DFT results

Calculations on Cu2SnSTe2 (P3m1) with r²SCAN-L (remark: doubtful) yield a density of states within about 0.2 eV of the Fermi level of 0.680 states/eV per atom.

Calculations on AlGaScN$_{3}$ (P3m1) (+1.8% shear strain between [0001] and [11-20]) with hybrid DFT (HSE06) yield a theoretical smallest direct gap of 3.184 eV.

With DFT (r2SCAN), we obtain for Pb$_{3}$Sn$_{3}$Se$_{5}$Te (P4mm) a density of 6.971 g/cm³, a mean distance to the nearest neighbour of 2.903 Å, a lattice constant a of 4.361 Å, a lattice constant c of 18.79 Å and a mean distance from the Pb site to its 6 nearest neighbours of 3.138 Å.

With DFT (PBEsol), we obtain for In (Pa-3) a theoretical band gap of 0.00 eV. In experiments on In (I4/mmm), the band gap is 0 eV (a metal, no gap).

Calculations on In$_{4}$Ir$_{2}$Mn (R$\bar{3}$m) with DFT (PBEsol) (remark: not the ground state) yield a volume of 18.4 Å³ per atom.

Calculations on ZnHg$_{2}$Cd$_{3}$Te$_{6}$ (P3m1) (+1.6% biaxial strain in the (0001) plane) with DFT (r2SCAN) yield a volume of 35.0 Å³ per atom.

Calculations on W$_{2}$S$_{3}$Se (R3m) (-3.6% biaxial strain in the (0001) plane, other dimensions held) with r²SCAN+D3(BJ) yield an energy relative to the unstrained cell of 48.45 meV/atom and a mean in-plane stress, positive in tension of -12.51 GPa.

Calculations on Ag2ZnSnSTe3 (Cm) (-1% biaxial strain in the (001) plane) with DFT (r2SCAN) yield a volume of 29.3 Å³ per atom.